Simulation summary

vanadium dioxide(B) by r2SCAN+D3(BJ)-ATM => electronic density of states near the Fermi level (within about 0.4 eV) 0.350 states/eV per atom, spin polarization near the Fermi level 99.98 %, largest local spin magnetic moment μ_spin 0.952 Bohr magnetons